| compound | space group | case | method | remark | result |
|---|---|---|---|---|---|
| alpha-Al2O3 | R-3c | N on O's site next to interstitial Cu, charge -1, spin 1/2, about C1 symmetry | r2SCAN on HSE06 geometries | this charge is never the stable one | net spin on all the Al atoms 0.29 electrons; net spin on all the Cu atoms 0.24 electrons; net spin on all the N atoms 0.01 electrons; net spin on all the O atoms 0.47 electrons |
| AlN | - | Mg replacing Al next to a N vacancy (Mg_Al–V_N), q = -1, S = 1/2, approximate Cs symmetry | r2SCAN on HSE06 geometries | - | net spin on all the Al atoms 0.66 electrons; net spin on all the Mg atoms 0.06 electrons; net spin on all the N atoms 0.28 electrons |
| A-type La2O3 | - | Al replacing La next to Al replacing La (Al_La–Al_La), +1 charge state, S = 1/2, symmetry close to C1 | r2SCAN on HSE06 geometries | - | net spin on all the Al atoms 0.00 electrons; net spin on all the La atoms -0.01 electrons; net spin on all the O atoms 1.02 electrons |